Calculations on an In atom (bonded to 5 O at 2.13 to 2.19 Å) in amorphous InGaZnO4 (cooled at 3 K/ps) (defect-free, quenched sample 7) with LAK on r²SCAN geometries (remark: such values missed their lab check, which had only other elements; a learned potential made the glass; the sign means little, as η is near 1) yield a C_Q (e²qQ/h) of ¹¹⁵In of 93 MHz.